{"formula": "AgBO2", "sg": "C2/c", "xc": "r2SCAN+D3(BJ)", "harmonic mean of the directional hole effective masses [m0]": 1.922}